1. RaSr$_5$Te$_6$ (space group C2/m): r²SCAN+rVV10 energy above hull (E$_{hull}$) 16 meV atom⁻¹, E$_{coh}$ 4.22 eV atom⁻¹, calculated density 5.11 g/cm³, heat of formation with spin-orbit effects included -2.009 eV atom⁻¹
2. Rb$_2$LiNpCl$_6$ (space group Fm$\bar{3}$m): HSE calculated direct gap E$_g$^dir 3.73 eV
3. Ba$_8$InGe$_2$ (space group C2/m): r²SCAN (remark: metallic, and in good metals electrons carry most of the heat) bulk-to-shear modulus ratio 1.71, longitudinal sound velocity 2.52 km s⁻¹, transverse elastic wave velocity v$_t$ 1.44 km s⁻¹, v$_m$ 1.60 km s⁻¹, Debye characteristic temperature 135 K, κ$_L$,min 0.24 W/m-K
4. Hf$_4$Al$_3$ (space group P6/mmm): r²SCAN electric field gradient V$_{zz}$ at Al 1.32 ×10²¹ V/m², electric field gradient asymmetry η at the aluminum nucleus 0.56, Al quadrupolar coupling constant C$_Q$ (absolute value) 4.68 MHz, highest zero-field quadrupole resonance frequency of the Al nuclei 1.33 MHz
5. Ac2UNpO8 (space group P-1): r²SCAN shifted to the HSE06 gap refractive index extrapolated to infinite wavelength 2.12, ε$_∞$ 4.47, refractive index n (λ = 589 nm) 2.19, Δn (long-wavelength limit) 0.279, optical birefringence at 589 nm 0.308, direct absorption edge (α = 1 μm⁻¹) 2.72 eV
6. Li3ZnNb4O12 (space group P1): r²SCAN 3d-projected local density of states at the Fermi level per eV per zinc atom 0.005, 4d-projected local density of states at the Fermi level per eV per niobium atom 1.19, 2p-projected local density of states at the Fermi level per eV per oxygen atom 0.047
7. Ti$_5$TaN$_6$ (space group C2/m): r²SCAN electric field gradient V$_{zz}$ at Ta 0.67 ×10²¹ V/m², electric field gradient asymmetry η at the tantalum nucleus 0.48, Ta quadrupolar coupling constant C$_Q$ (absolute value) 51.4 MHz, highest zero-field quadrupole resonance frequency of the Ta nuclei 10.7 MHz
8. Cs$_4$EuCl$_6$ (space group R$\bar{3}$c): r²SCAN+rVV10 net magnetization 0.20 T
9. Sc$_2$MgZr (space group P4/mmm): r²SCAN rigidity modulus 32.7 GPa, modulus of elasticity in tension 82.9 GPa, Poisson's ratio 0.27, calculated density 3.58 g/cm³, bulk modulus (K) 59.5 GPa, universal anisotropy factor A$_U$ 2.5
10. MgCu2In2 (space group Pmmn): r²SCAN elastic modulus c$_{11}$ 149 GPa, elastic modulus c$_{12}$ 31.8 GPa, elastic modulus c$_{13}$ 61.7 GPa, elastic modulus c$_{22}$ 138 GPa, elastic modulus c$_{23}$ 48.0 GPa, elastic modulus c$_{33}$ 131 GPa
11. MgZrIrGa (space group F$\bar{4}$3m): HSE calculated electronic band gap 0.00 eV
12. Na2Co(PO4)F (space group P63/m): r²SCAN+U NN P–O separation 1.53 Å, NN Co–O separation 2.01 Å, NN Co–F separation 2.14 Å, NN Na–F separation 2.31 Å, NN Na–O separation 2.33 Å
13. BaCo$_2$N$_2$ (space group I4/mcm): r²SCAN electric field gradient V$_{zz}$ at Ba -5.69 ×10²¹ V/m², electric field gradient asymmetry η at the barium nucleus 0.12, Ba quadrupolar coupling constant C$_Q$ (absolute value) 32.5 MHz, highest zero-field quadrupole resonance frequency of the Ba nuclei 16.3 MHz, electric field gradient V$_{zz}$ at Co -3.53 ×10²¹ V/m², electric field gradient asymmetry η at the cobalt nucleus 0.39
14. Sr$_2$BN$_2$Cl (space group Pnma): r²SCAN B 2p orbital occupancy per atom 1.5, VBM-referenced center of mass of the occupied B 2p partial DOS -2.47 eV, N 2p orbital occupancy per atom 4.5, VBM-referenced center of mass of the occupied N 2p partial DOS -1.77 eV, Cl 3p orbital occupancy per atom 5.7, VBM-referenced center of mass of the occupied Cl 3p partial DOS -3.74 eV
15. RbLiZrSe$_3$ (space group P2$_1$/m): r²SCAN+rVV10 average QTAIM charge of Rb 0.82 e, average QTAIM charge of Li 0.86 e, average QTAIM charge of Zr 2.07 e, average QTAIM charge of Se -1.25 e
16. TiBrCl$_3$ (space group Pmn2$_1$): r²SCAN+rVV10 shifted to the HSE06 gap n (E ∥ a, λ = 589 nm) 1.92, refractive index n$_b$ at 589 nm 2.01, index of refraction for c-polarized light (589 nm) 1.93